Calculated properties

| Formula | Theory | Remark | Result | lab value |
|---|---|---|---|---|
| BaCu2Se2(100)/KMgH3(110) stack | r²SCAN+rVV10 with HSE06 band edges | - | valence-band edge of the film above that of the substrate 2.61 eV; conduction-band edge of the film above that of the substrate 0.68 eV | - |
| Ca2V2O7(101)/LuTaO4(010) stack | r²SCAN+rVV10 with HSE06 band edges | - | valence-band edge of the film above that of the substrate -0.17 eV; conduction-band edge of the film above that of the substrate -1.36 eV | - |
| LaYO3(110)/InGaO3(0001) stack | r²SCAN+rVV10 with HSE06 band edges | - | valence-band edge of the film above that of the substrate 0.64 eV; conduction-band edge of the film above that of the substrate 3.69 eV | - |
| GdAlO3(100)/K2SO4(010) stack | r²SCAN+rVV10 with HSE06 band edges | 4f levels left out | valence-band edge of the film above that of the substrate 1.44 eV; conduction-band edge of the film above that of the substrate 0.69 eV | - |
| P-3m1 BaMg2Bi2(0001) on P213 ZrOS(100) | r²SCAN+rVV10 with HSE06 band edges | - | valence-band edge of the film above that of the substrate 2.85 eV; conduction-band edge of the film above that of the substrate -0.06 eV | - |
| SrAgP(10-12)/MgAs4(101) stack | r²SCAN+rVV10 with HSE06 band edges | - | valence-band edge of the film above that of the substrate 0.73 eV; conduction-band edge of the film above that of the substrate 0.27 eV | - |
| Li2S(110)/CaSnF6(01-12) stack | r²SCAN+rVV10 with HSE06 band edges | - | valence-band edge of the film above that of the substrate 5.26 eV; conduction-band edge of the film above that of the substrate 1.61 eV | - |
| GaAs(110)/InGaAs2(100) [zincblende (110)] stack, fit 3 | r²SCAN+rVV10 with HSE06 band edges | this method missed its lab check | valence-band edge of the film above that of the substrate -0.10 eV; conduction-band edge of the film above that of the substrate 0.65 eV | - |
| InAs(100)/Si(100) stack | r²SCAN+rVV10 with HSE06 band edges | - | valence-band edge of the film above that of the substrate -0.01 eV; conduction-band edge of the film above that of the substrate -0.83 eV | the interface of Si with InAs: valence band offset 0.15 eV (Si's edge is the higher, (110) face, amorphous Si on InAs(110), photoemission) |
| AlInP2(100) [zincblende (110)]/cubic CdS(110) stack | r²SCAN+rVV10 | not checked against measurements | valence-band edge of the film above that of the substrate 0.72 eV; conduction-band edge of the film above that of the substrate 1.01 eV | - |
| cubic CdS(110)/tetragonal HfO2(100) stack | r²SCAN+rVV10 with HSE06 band edges | - | valence-band edge of the film above that of the substrate 1.63 eV; conduction-band edge of the film above that of the substrate -2.56 eV | - |
| ZnGeP2(110)/GaP(110) stack | r²SCAN+rVV10 | not checked against measurements | valence-band edge of the film above that of the substrate 0.13 eV; conduction-band edge of the film above that of the substrate -0.24 eV | - |
| BaZrO3(110)/Mg3P2(110) stack | r²SCAN+rVV10 with HSE06 band edges | - | valence-band edge of the film above that of the substrate -2.50 eV; conduction-band edge of the film above that of the substrate -0.06 eV | - |
| I-42d AgAlS2(110) on F-43m ZnS(110) | HSE | this method missed its lab check | valence-band edge of the film above that of the substrate 0.31 eV; conduction-band edge of the film above that of the substrate 0.09 eV | - |
| P-4m2 InGaAs2(001) [zincblende (100)] on I-42d AgGaS2(101) | r²SCAN+rVV10 with HSE06 band edges | - | valence-band edge of the film above that of the substrate 1.23 eV; conduction-band edge of the film above that of the substrate -0.49 eV | - |
| BaS(100)/Te2O5(001) stack | r²SCAN+rVV10 with HSE06 band edges | - | valence-band edge of the film above that of the substrate 2.04 eV; conduction-band edge of the film above that of the substrate 1.77 eV | - |
| Cu2SnS3(010)/Ca3WO6(010) stack | r²SCAN+rVV10 with HSE06 band edges | - | valence-band edge of the film above that of the substrate 3.22 eV; conduction-band edge of the film above that of the substrate -0.80 eV | - |
| InGaAs2(100) [zincblende (110)]/InGaP2(100) [zincblende (110)] stack | r²SCAN+rVV10 | not checked against measurements | valence-band edge of the film above that of the substrate 0.48 eV; conduction-band edge of the film above that of the substrate -0.67 eV | - |
| AlAs(110)/ZnSe(110) stack | r²SCAN+rVV10 with HSE06 band edges | - | valence-band edge of the film above that of the substrate 0.57 eV | the interface of AlAs with ZnSe: valence band offset 0.2 eV (in size, (001) face, Se-rich interface) |
| CuAlS2(110)/cubic ZnS(110) stack | r²SCAN+rVV10 with HSE06 band edges | - | valence-band edge of the film above that of the substrate 0.62 eV | - |
| SrMoO4(001)/LaN(100) stack | r²SCAN+rVV10 with HSE06 band edges | - | valence-band edge of the film above that of the substrate -4.27 eV; conduction-band edge of the film above that of the substrate 0.27 eV | - |
| cubic LaAlO3(110)/HfSe3(001) stack | r²SCAN+rVV10 with HSE06 band edges | - | valence-band edge of the film above that of the substrate -1.43 eV; conduction-band edge of the film above that of the substrate 2.61 eV | - |
| ScVO4(101)/GaP(110) stack | r²SCAN+rVV10 with HSE06 band edges | - | valence-band edge of the film above that of the substrate -2.72 eV; conduction-band edge of the film above that of the substrate -0.79 eV | - |
| MgAs4(101)/TaBO4(110) stack | r²SCAN+rVV10 with HSE06 band edges | - | valence-band edge of the film above that of the substrate 3.68 eV; conduction-band edge of the film above that of the substrate -0.21 eV | - |